Compound & Symmetry & System & Functional & Remark & Result \\
\hline
β-Si3N4 & P6_3/m & P on the Si site (P_Si), charge -3, P relaxed off the site, like an interstitial beside a vacancy, no free-carrier scattering, 1e20 defects/cm³, averaged over directions & r2SCAN + T-matrix and Boltzmann transport & this method missed its lab check on dopants that give free carriers; may not be converged in the phonon mesh; this method makes the pure crystal's conductivity far too high & lattice thermal conductivity at room temperature with defect scattering from the mass difference only 204 W/mK \\
NiSi & Pnma & Al-C pair (Al on Si's site and C off-centre on a vacant Ni site), MnP type structure, 96-site supercell & PBEsol on rescaled r2SCAN geometries & not checked against measurements; may include binding to the vacancy beside C; the interaction reaches far, so further shells and periodic images may matter; only an order of magnitude, with no vibrational entropy & log₁₀ K_pair at 100 °C (dilute-limit equilibrium ratio of pair concentration to the product of isolated-solute concentrations, all per host atom) 4.0; log₁₀ K_pair at 400 °C (dilute-limit equilibrium ratio of pair concentration to the product of isolated-solute concentrations, all per host atom) 2.5 \\